{"formula": "gaseous GeCl2(NEt2)", "case": "name: dichloro(diethylamido)germanium", "xc": "binary-encounter-Bethe (BEB) theory on G0W0 levels//ωB97X-D3(BJ)", "remark": "not checked against measurements", "electron energy E_max at peak ionization cross section [eV]": 70}
{"formula": "diamond(111), with one H on each top C atom, after adsorbing 4.6 H per nm²", "case": "removal of one surface atom as CH2(g), 0.88 nm² cell", "xc": "RPBE//r2SCAN+rVV10", "remark": "not checked against measurements; a rebuilt layer, which a real surface needn't reach; an upper bound", "E_rem, lowest value among the sites found, any ligands sourced from the surface [eV]": 4.81}
{"formula": "SiICH3* dissociation to CH3* and SiI* on the silicon-terminated (021) surface of C49-phase TiSi2 (a < c < b setting)", "xc": "RPBE//rev-vdW-DF2", "remark": "not checked against measurements", "energy change of the surface reaction, each species adsorbed on its own [eV]": -0.36}
{"formula": "oxidative reaction of H2SO5 with the Si–H bond of SiH(GeH3)2–H (a molecular model of SiGe) in aqueous medium", "case": "+3 explicit H2O, [preassociated etchant] = 1 M, one-step oxidation", "xc": "r2SCAN-D4/SMD//B3LYP-D4", "remark": "this method missed its lab check; the change with temperature is unreliable; B3LYP-D4 and ωB97M-V disagree, so the saddle may be misplaced", "per-bond log10 TST rate (rate in s⁻¹) for 1 M preassociated etchant at T = 80 °C": 1.1, "per-bond log10 TST rate (rate in s⁻¹) for 1 M preassociated etchant at T = 130 °C": 1.5}
{"formula": "a bilayer of GaSe-type GaInS2 (S-Ga-In-S from the bottom) in AbbA BccB stacking", "case": "sites lettered from the bottom, anions in capitals", "xc": "DFT (LDA)", "remark": "not checked against measurements", "interlayer spacing d (between the facing atomic planes) [angstrom]": 2.888, "potential step (top vacuum minus bottom vacuum) [mV]": -749.4, "rigid-layer shear mode frequency [cm^-1]": 17.0, "LB mode frequency (rigid-layer approximation) [cm^-1]": 28.5}
{"formula": "ZrSiO4", "sg": "#141", "case": "phosphorus-on-silicon substitution complexed with an oxygen-site vacancy, charge state +1", "xc": "DFT (r2SCAN)", "atoms-in-molecules (AIM) charge of one oxygen atom 3.1 Å from the defect's center [e]": -1.49, "atoms-in-molecules (AIM) charge of one silicon atom 3.3 Å from the defect's center [e]": 3.19, "atoms-in-molecules (AIM) charge of one oxygen atom 3.4 Å from the defect's center [e]": -1.49, "mean Bader charge on 2 O atoms at 3.6 Å from the defect centre [e]": -1.48, "atoms-in-molecules (AIM) charge of one zirconium atom 3.6 Å from the defect's center [e]": 2.76, "atoms-in-molecules (AIM) charge of one oxygen atom 4.0 Å from the defect's center [e]": -1.47}
{"formula": "hydroxylated (0001) surface of wurtzite ZnO with 5.6 bridging OH groups per nm²", "case": "surface Zn atom (bonded to 4 O; 1.2 Å below the adsorbate-free surface's top heavy atom; one of 5 alike) beside reacted SiHMe3 (split into C3H9Si (on O) and H (on Zn)), 0.92 nm⁻² coverage", "xc": "r2SCAN ΔSCF on r2SCAN+rVV10 geometries", "remark": "its lab check passed, but had no case like this; the slab has an unscreened polarization field; the slab's own field lowers the top's lines by roughly 0.2 eV against the substrate's; other products may be lower", "Zn 2p3/2 core-level shift with respect to the substrate line [eV]": 0.54, "Zn 2p3/2 XPS shift due to initial-state effects, measured from the substrate's own peak [eV]": 0.29}
{"formula": "reaction SiH3CH3* → CH3* + SiH3* on Si-terminated NbSi2(10-12) precovered with 7.8 CH3 per nm²", "case": "simulation cell of 1.53 nm² in the surface plane", "xc": "harmonic transition-state theory on rev-vdW-DF2", "remark": "this method missed its lab check on clean surfaces' barriers; the surface itself rearranges; the barrier may be far too high, as the path may not begin at the reactant's lowest pose; the layer rearranges into a higher form than its reference, and a lower one may exist; may include a further rebuilding of the surface; only an estimate, as no saddle converged", "log10 of the forward rate coefficient in s⁻¹ at 200 °C": -4.7, "log10 of the forward rate coefficient in s⁻¹ at 300 °C": -2.1, "log10 of the forward rate coefficient in s⁻¹ at 400 °C": -0.4}
{"formula": "wurtzite GaN co-doped with Ca (12.5% of cation sites) and Ge (12.5% of cation sites)", "case": "zero external stress, random alloy modelled by one Ga36Ca6Ge6N48 SQS", "xc": "DFT (LDA)", "remark": "the same calculation in r2SCAN+rVV10 missed its lab check", "ε∞ (E ⊥ c)": 5.93, "ion-clamped dielectric constant parallel to c": 6.05}
{"formula": "bare RuO2(110)", "case": "ordered monolayer of the amine C6H7N (R-NH2 → RNH2*, R = phenyl), 3.4 molecules per nm², 2 per cell", "xc": "optB88-vdW on rev-vdW-DF2 geometries", "remark": "not checked against measurements; r2SCAN+rVV10's magnetism here may be an artefact; without spin, though the layer may be magnetic", "reaction energy per molecule relative to the uncoated surface and gas-phase molecules (negative = favorable) [eV]": -2.26}
{"formula": "Bi3SbTe6", "sg": "#166", "case": "arsenic-on-tellurium substitution, ordered alloy, Wyckoff position 6c coordinated by 3 Bi atoms at 3.07 Å on average", "xc": "r2SCAN+rVV10", "net atomic charge of As from Bader analysis, defect charge state -1 [e]": -0.50}
{"formula": "unmodified NiAl (110) surface", "case": "ordered monolayer of the carboxylic acid C12H25NO2 (R-COOH → RCOO* + ½ H2, R = 11-aminoundecyl)", "xc": "BEEF-vdW on rev-vdW-DF2 geometries", "remark": "not checked against measurements; a small difference, which magnifies errors", "reaction energy per additional molecule as coverage goes from 3.46 to 4.33 nm⁻² (negative if favourable) [eV]": -2.1}